Sb3Te2S in P-3m1 was studied in r²SCAN+rVV10, where its −ε1/ε2 at 633 nm equals 0.00 and its reflectance (633 nm) equals 60 %.